When CdLa3O (Pm-3m) (-1% uniaxial strain along [110]) is calculated with optB88-vdW, the minimum optical phonon frequency ω_min at the Γ point (imaginary modes negative) is 68.31 cm-1. We ran MACE-MPA-0 (machine-learned potential) on ordered Ga2.5Al1.5N3As (P3m1, No. 156) and found that its formation energy is -0.54 eV per atom. We ran HSE on ordered K0.5Na0.5CuSe (P-3m1, No. 164) ((0001) plane strained biaxially by -2%) and found that its calculated energy band gap is 1.22 eV. We ran TPSS on RbAgC2 (P4/mmm) and found that its calculated Eg (direct) is 2.990 eV. When Cd3Mg3S2Se4 (P3m1, No. 156) is calculated with r²SCAN (remark: without LO-TO splitting), the ω_max(Γ) is 334 cm-1. We ran r²SCAN on full-Heusler GeMnPd2 and found that its atomic volume is 14.8 A^3/atom. We ran GGA-PBEsol on MgSe4W (P2/c, No. 13) and found that its minimum optical phonon frequency ω_min at the Γ point (imaginary modes negative) is 33.12 cm-1. When TlCu3O2 (P2) is calculated with r²SCAN (remark: without LO-TO splitting), the ω_max(Γ) is 732 cm-1. When Al5Cu2Rh3 (P4/mmm, No. 123) is calculated with GGA-PBEsol, the atomic volume is 13.0 A^3/atom. We ran LDA on Al2S3 (I41md, No. 109) and found that its atomic volume is 22.7 A^3/atom. We ran r²SCAN on CdCl6Rb2Sn (R-3, No. 148) and found that its calculated energy band gap is 2.45 eV. We ran r²SCAN on Au5Rh3Ta4 (Cm, No. 8) and found that its atomic volume is 16.4 A^3/atom.